| Compound | Symmetry | Theory | Result |
|---|---|---|---|
| tetragonal MnCo₄Ge₆ | I4̄2m | r2SCAN meta-GGA | field gradient Vzz (Mn) 5.05 ×10²¹ V/m²; field gradient's asymmetry (Mn) 0.00; quadrupole coupling size (Mn) 40.3 MHz; highest NQR line (Mn) 12.1 MHz; field gradient Vzz (Co) -2.69 ×10²¹ V/m²; field gradient's asymmetry (Co) 0.26 |
| SrLa3Al8 | R3m | r2SCAN meta-GGA | nearest neighbours (Al–Al) 2.86 Å; nearest neighbours (La–Al) 3.36 Å; nearest neighbours (Sr–Al) 3.38 Å |
| orthorhombic ordered LaIn₁.₅Ga₀.₅ | Fmmm | r2SCAN meta-GGA | interband ε2 (0.5 eV) 11; interband ε2 (0.75 eV) 8.1; interband ε2 (1 eV) 14; interband ε2 (1.25 eV) 29; interband ε2 (1.5 eV) 29; interband ε2 (2 eV) 15 |
| monoclinic Na₂Cr₂TaSe₆ | C2/m | r2SCAN meta-GGA | energy above hull 59 meV/atom; cohesive energy 3.93 eV/atom; density 5.30 g/cm³; formation energy with spin-orbit coupling -1.001 eV/atom |
| triclinic Bi₂Se₄Cl₇ | P1̄ | r2SCAN+rVV10 | electrons per atom (filled shells, Bi 6s) 2.0; band centre from the valence band top (filled shells, Bi 6s) -9.39 eV; electrons per atom (filled shells, Bi 6p) 1.8; electrons per atom (filled shells, Se 4p) 3.9; electrons per atom (filled shells, Cl 3p) 5.5; band centre from the valence band top (filled shells, Cl 3p) -2.08 eV |
| monoclinic KAg(NO₃)₂ | C2/c | r2SCAN meta-GGA | formation energy -0.7 eV/atom |
| VMo2O6 | P42/mnm | r2SCAN+U | resistivity times mean free path along worst axis 125 ×10⁻¹⁶ Ω m²; spin polarisation of current 100 % |
| monoclinic ScZrIn₃ | P2₁/c | r2SCAN meta-GGA | electrons per atom (filled shells, Sc 3d) 1.9; band centre from the Fermi level (filled shells, Sc 3d) -1.29 eV; electrons per atom (filled shells, Zr 4d) 3.2; band centre from the Fermi level (filled shells, Zr 4d) -1.42 eV; electrons per atom (filled shells, In 5s) 1.1; band centre from the Fermi level (filled shells, In 5s) -5.61 eV |
| tetragonal YRhZnGe₂ | I4̄m2 | r2SCAN meta-GGA | field gradient Vzz (Y) 0.86 ×10²¹ V/m²; field gradient's asymmetry (Y) 0.00; field gradient Vzz (Rh) -0.60 ×10²¹ V/m²; field gradient's asymmetry (Rh) 0.00; field gradient Vzz (Zn) 1.15 ×10²¹ V/m²; field gradient's asymmetry (Zn) 0.00 |
| monoclinic Pb₂WO₅ | C2/m | r2SCAN meta-GGA | gap slope with pressure -102 meV/GPa; calculated gap slope with log volume 3.40 eV; calculated least direct gap slope with log volume 0.83 eV; hydrostatic bulk modulus 33.5 GPa |
| orthorhombic Sr₂Pa(SH)S₄ | Cmc2₁ | r2SCAN meta-GGA | shear modulus 22.5 GPa; Young's modulus 56.7 GPa; Poisson ratio 0.26; density 4.41 g/cm³; hydrostatic bulk modulus 38.7 GPa; universal anisotropy index 0.43 |
| orthorhombic BaCaAuN | Cmcm | r2SCAN meta-GGA | electron mass (along a) 0.24 m_e; electron mass (along c) 0.80 m_e; electron mass (along b) 1.8 m_e |